the elementary step Si2H6_ad → 2 SiH3_ad on Mo(110) with a F precoverage of 10.7 × 10¹⁴ atoms/cm² (1.12 nm² surface supercell) was studied in r2SCAN+rVV10//rev-vdW-DF2 (remark: the same calculation in rev-vdW-DF2 missed its lab check on clean surfaces' barriers; the layer has a lower arrangement that the search missed; any barrier to entering the layer is left out; only an estimate, as no saddle converged; further bonds break past the saddle), where its transition-state energy referenced to the vapour-phase reactant equals -0.69 eV.
Within RPBE//rev-vdW-DF2, the surface reaction SiCl4_ads → SiCl3_ads + Cl_ads on single-crystal Ir(111) (remark: the saddle is mainly another motion than the bond's breaking) is found to have a transition-state energy referenced to the vapour-phase reactant of 1.46 eV.
Within RPBE//rev-vdW-DF2, HCHO_ad → HCO_ad + H_ad on TiSi2(021) (C49 phase, Si termination, axes b > c > a) is found to have a transition-state energy referenced to the vapour-phase reactant of 0.01 eV.
Within RPBE//rev-vdW-DF2, the reaction Ru(cymene)(tmm)* → Ru(CH2C(CH)CH2)(cymene)* + H* on Ru(0001) precovered with 10.1 H per nm² (1.59 nm² cell, cymene: p-cymene, tmm: trimethylenemethane) (remark: the search may have missed a lower arrangement of the layer; any barrier to entering the layer is left out; the top lies below the separated reactants or products) is found to have a transition-state energy referenced to the vapour-phase reactant of 1.06 eV.
the reaction Rh(C2H4)2(Cp)* → Rh(C2H4)(Cp)* + C2H4* on Rh(111) precovered with 10.2 O per nm² (1.57 nm² surface supercell) was studied in r2SCAN+rVV10//rev-vdW-DF2 (remark: the same calculation in rev-vdW-DF2 missed its lab check on clean surfaces' barriers; any barrier to entering the layer is left out; the slab's lower magnetic state isn't used), where its transition-state energy referenced to the vapour-phase reactant equals -0.94 eV.
SiH3Cl(ads) → SiH2Cl(ads) + H(ads) on tetragonal MoSi2(112) (Si termination, Si precoverage 16.9 nm⁻²) (1.24 nm² surface supercell) was studied in optB88-vdW//rev-vdW-DF2 (remark: the same calculation in rev-vdW-DF2 missed its lab check on clean surfaces' barriers; the layer has a lower arrangement that the search missed; the surface itself rearranges; counts from the reactant's rearranged layer), where its transition-state energy referenced to the vapour-phase reactant equals -0.09 eV and its ΔE_a,app (covered − clean), with gas-phase reference states equals -0.10 eV.
Within RPBE//rev-vdW-DF2, the reaction Hacac* → acac* + H* on Ru/Si-terminated CsCl-type RuSi(110) (Hacac: acetylacetone (enol), acac: acetylacetonate) is found to have a transition-state energy referenced to the vapour-phase reactant of 1.21 eV.
Al(acac)(CH3)2* → Al(CH3)2* + acac* on the Al/Co-terminated CoAl(110) surface (acac: acetylacetonate) was studied in RPBE//rev-vdW-DF2 (remark: the program warned about an electronic state; only an estimate, as no saddle converged), where its transition-state energy referenced to the vapour-phase reactant equals 1.36 eV.
Within r2SCAN+rVV10//rev-vdW-DF2, the reaction Cu(acac)2* → Cu(CH3C(O)CHC(CH2)O)(acac)* + H* on Al-terminated θ-CuAl2(001) precovered with 3.8 CH3 per nm² (1.83 nm² cell, acac: acetylacetonate) (remark: the same calculation in rev-vdW-DF2 missed its lab check on clean surfaces' barriers; the surface itself rearranges; the search may have missed a lower arrangement of the layer) is found to have a transition-state energy referenced to the vapour-phase reactant of -3.88 eV.
Within r2SCAN+rVV10//rev-vdW-DF2, the elementary step Si3H8(ad) → SiH3SiH2(ad) + SiH3(ad) on TiSi(210) terminated by Si atoms (axis order b < c < a) (remark: the same calculation in rev-vdW-DF2 missed its lab check; it probably has a faster way to split) is found to have a transition-state energy referenced to the vapour-phase reactant of -2.21 eV.
Within optB88-vdW//rev-vdW-DF2, Si3H8* → SiH3SiH2* + SiH3* on Si-terminated CoSi2(111) (remark: the same calculation in rev-vdW-DF2 missed its lab check) is found to have a transition-state energy referenced to the vapour-phase reactant of 0.26 eV.
the surface reaction BH2I_ads → BHI_ads + H_ads on single-crystal Cu(111) was studied in r2SCAN+rVV10//rev-vdW-DF2 (remark: the same calculation in rev-vdW-DF2 missed its lab check; only an estimate, as no saddle converged; a reactant or product has no intact minimum), where its transition-state energy referenced to the vapour-phase reactant equals -0.41 eV.
Within rev-vdW-DF2, the reaction Ni(iPr-amd)2* → Ni(CH3CH(CH3)NC(CH3)NC(CH3)CH3)(iPr-amd)* + H* on Al/Ni-terminated NiAl(110) precovered with 2.4 CH3 per nm² (1.64 nm² cell, iPr-amd: N,N'-diisopropylacetamidinate) (remark: this method missed its lab check on clean surfaces' barriers; the surface itself rearranges) is found to have a transition-state energy referenced to the vapour-phase reactant of -1.12 eV.
Within RPBE//rev-vdW-DF2, the surface reaction HCHO_ads → HCO_ads + H_ads on single-crystal Pt(111) is found to have a transition-state energy referenced to the vapour-phase reactant of 0.25 eV.
the reaction AlH3(N(CH3)3)* → AlH2(N(CH3)3)* + H* on Al/Sc-terminated Al3Sc(111) precovered with 16.4 Al per nm² (1.16 nm² surface supercell) was studied in optB88-vdW//rev-vdW-DF2 (remark: the same calculation in rev-vdW-DF2 missed its lab check on clean surfaces' barriers; the barrier may be too high, as the path starts above the reactants' lowest state; the surface itself rearranges), where its transition-state energy referenced to the vapour-phase reactant equals -0.76 eV.